Simulation summary

amorphous gallium zinc oxide with an atomic Ga:Zn ratio of 1:5, O atom (bonded to 1 Ga and 2 Zn; 3.17 Å from the defect) at an O vacancy holding one H (charge -1; as H on metal; the missing O was bonded to 4 Zn; nearest metals Zn at 1.6 Å, Zn at 1.8 Å, Zn at 1.8 Å, Zn at 2.5 Å and Zn at 3.4 Å) / HSE06 on r2SCAN geometries (remark: such values missed their lab check; a learned potential made the glass; metals trap two of the electrons, and in HSE06 such forms are almost never as stable as charge +1) / nuclear quadrupole coupling constant C_Q of ¹⁷O: 5.86 MHz